First-principles data

[SbCl2(OH)4]⁻(aq), octahedral, S = 0
functional: ωB97M-V/SMD//B3LYP-D4 with no outer waters
minimum Sb–Cl Wiberg bond order: 0.55
max. WBI(Sb–Cl): 0.58
lowest Sb–OH Wiberg bond index: 0.58
maximum Sb–OH Wiberg bond index: 0.60